At the LDA level, Ba replacing Rb in Rb2SeF4Br2 in I4/mmm (1/8 substitution) (remark: doubtful) shows a total spin magnetic moment of the cell of 0.104 Bohr magnetons and a maximum spin magnetic moment on a single atom of 0.013 Bohr magnetons. At the LDA level, a neutral Cl vacancy in Al2Te2ClI in Cm (36-atom cell) shows a total spin magnetic moment of the cell of 1 Bohr magnetons and a maximum spin magnetic moment on a single atom of 0.168 Bohr magnetons. At the r²SCAN level, the neutral P vacancy (site 6 of 6) in In3GaAl2P6 in Pm (24-atom host supercell) (remark: doubtful: two programs disagree under PBEsol) shows a total spin magnetic moment of the cell of 1.003 Bohr magnetons. According to SOGGA, P substituting for O in O1-NiO2 in P-3m1 (1 in 18) (remark: doubtful) has a total spin magnetic moment of the cell of 0.246 Bohr magnetons and a maximum spin magnetic moment on a single atom of 0.045 Bohr magnetons. According to r²SCAN, neutral N on the C site in Mn2RuC6N6 in P-31m (30-atom host supercell) has a total spin magnetic moment of the cell of 1 Bohr magnetons and a maximum spin magnetic moment on a single atom of 4.377 Bohr magnetons. At the PBEsol level, a neutral O vacancy (site 1 of 6) in Ta2NbVO10 in Amm2 (28-atom cell) shows a total spin magnetic moment of the cell of 2 Bohr magnetons and a maximum spin magnetic moment on a single atom of 0.844 Bohr magnetons. According to r²SCAN, Sb replacing Bi in BiInMn2O6 in R3 (1/4 substitution) has a total spin magnetic moment of the cell of 34 Bohr magnetons and a maximum spin magnetic moment on a single atom of 4.200 Bohr magnetons. According to r²SCAN, Mo substituting for P in Cu3PSe4 in Pmn21 (1 in 4) has a total spin magnetic moment of the cell of 1 Bohr magnetons and a maximum spin magnetic moment on a single atom of 0.856 Bohr magnetons. At the PBEsol level, neutral Zr on the Ag site (site 1 of 2) in K2Ag2ZrS4 in C2 (36-atom host supercell) shows a total spin magnetic moment of the cell of 1 Bohr magnetons and a maximum spin magnetic moment on a single atom of 0.207 Bohr magnetons. According to BEEF-vdW, the neutral Ti vacancy (site 1 of 4) in ordered TiPtGe0.25Si0.75 in R3m (36-atom host supercell) (remark: doubtful) has a total spin magnetic moment of the cell of 0.291 Bohr magnetons and a maximum spin magnetic moment on a single atom of 0.030 Bohr magnetons. At the PBEsol level, Na replacing Si in quartz (silicon dioxide) in P3221 (1/9 substitution) shows a total spin magnetic moment of the cell of 1 Bohr magnetons and a maximum spin magnetic moment on a single atom of 0.379 Bohr magnetons. According to r2SCAN+D3(BJ), Bi replacing Se (site 3 of 5) in ordered HfSnS1.5Se2.5 in P3m1 (1/15 substitution) (remark: doubtful: the moment doesn't fit the electron count, so bands are partly filled on this k-mesh) has a total spin magnetic moment of the cell of 0.750 Bohr magnetons and a maximum spin magnetic moment on a single atom of 0.253 Bohr magnetons. At the HSE12 level, Cl replacing O in cubic ferrosoferric oxide (1/16 substitution) shows a total spin magnetic moment of the cell of 55 Bohr magnetons and a maximum spin magnetic moment on a single atom of 4.240 Bohr magnetons. According to HSE06, In substituting for Fe in edgarite (Nb3FeS6) in P6322 (1 in 4) has a total spin magnetic moment of the cell of 2.701 Bohr magnetons and a maximum spin magnetic moment on a single atom of 1.629 Bohr magnetons. According to r²SCAN, P substituting for O (next to 1 In and 2 Ta) in wolframite InTaO4 in P2/c (3.12% P) has a total spin magnetic moment of the cell of 1 Bohr magnetons and a maximum spin magnetic moment on a single atom of 0.451 Bohr magnetons. At the r²SCAN level, C replacing O (next to 2 Sc and 1 Ta) in wolframite-type scandium orthotantalate (1/16 substitution) shows a total spin magnetic moment of the cell of 2 Bohr magnetons and a maximum spin magnetic moment on a single atom of 1.081 Bohr magnetons.